Calculated properties

compound, space group, method, result
rhombohedral BaN4SrTh2, R-3m, r2SCAN+rVV10, min ω_opt(Γ) -24 cm^-1; highest Γ-point phonon frequency including LO–TO splitting 507 cm^-1
YZnAsO, P4/nmm, "a calculation of effective masses (r2SCAN on HSE06's structure, without spin-orbit coupling)", mh* along the lightest direction 0.29 m_0; hole effective mass in the heaviest direction 1.99 m_0; splitting between the top two valence bands at the VBM 0.72 eV; minimum energy separation to the next conduction band for states near the CBM 0.00 eV; smallest separation ΔE_min to the next band for near-edge hole states 0.00 eV; energy of the lowest opposite-spin conduction state above the conduction band minimum 0.00 eV
orthorhombic O4SnZr, Pmn2_1, HSE06, calculated smallest direct gap 4.09 eV
trigonal cesium platinide, P-3m1, HSE06+D3, calculated electronic band gap 1.81 eV
PbLaO2I, Cmcm, HSE06, εs 20.1
trigonal Cu2S4Ti, P-3m1, r2SCAN, crystal density 4.09 g/cc; energy relative to the most stable decomposition products 9 meV atom⁻¹; cohesive energy Ec 4.27 eV atom⁻¹; total DOS at the Fermi energy 0.40 per eV per atom
trigonal Cr3O12RbTl2, P-3, r2SCAN+rVV10, crystal density 5.03 g/cc; energy relative to the most stable decomposition products 8 meV atom⁻¹; cohesive energy Ec 4.48 eV atom⁻¹
hexagonal LuN2Nb, P6_3/mmc, r2SCAN, crystal density 10.55 g/cc; energy relative to the most stable decomposition products -39 meV atom⁻¹; cohesive energy Ec 6.83 eV atom⁻¹
tetragonal Si3Y, I4/mmm, r2SCAN, magnetic moment per atom 0.00 μB/atom
hexagonal As4Rh6Th, P-6m2, r2SCAN, magnetic moment per atom 0.00 μB/atom
CaSbO2I, P21/m, r2SCAN+rVV10, shear modulus G 18 GPa; elastic modulus (E) 48.2 GPa
orthorhombic Lu2O4Pt, Cmce, r2SCAN, crystal density 11.41 g/cc; energy relative to the most stable decomposition products 74 meV atom⁻¹; cohesive energy Ec 6.54 eV atom⁻¹